| crystal | space group | theory | result |
|---|---|---|---|
| C8H16N2S4 | P2_1/c | r²SCAN+rVV10 | mean atoms-in-molecules (AIM) basin volume for C 8.9 Å³; mean atoms-in-molecules (AIM) basin volume for H 6.2 Å³; mean atoms-in-molecules (AIM) basin volume for N 10.6 Å³; mean atoms-in-molecules (AIM) basin volume for S 26.5 Å³ |
| HgCd2Se2S | Cmc2_1 | r²SCAN+rVV10 | mean atoms-in-molecules (AIM) basin volume for Hg 26.3 Å³; mean atoms-in-molecules (AIM) basin volume for Cd 21.6 Å³; mean atoms-in-molecules (AIM) basin volume for Se 33.5 Å³; mean atoms-in-molecules (AIM) basin volume for S 28.1 Å³ |
| ordered Cd0.5Zn0.5Te0.25Se0.75 | C2 | r²SCAN+rVV10 | mean atoms-in-molecules (AIM) basin volume for Cd 22.3 Å³; mean atoms-in-molecules (AIM) basin volume for Zn 15.2 Å³; mean atoms-in-molecules (AIM) basin volume for Te 40.0 Å³; mean atoms-in-molecules (AIM) basin volume for Se 32.6 Å³ |
| BaBi3 | Cmcm | r²SCAN+rVV10 | mean atoms-in-molecules (AIM) basin volume for Ba 28.2 Å³; mean atoms-in-molecules (AIM) basin volume for Bi 38.5 Å³ |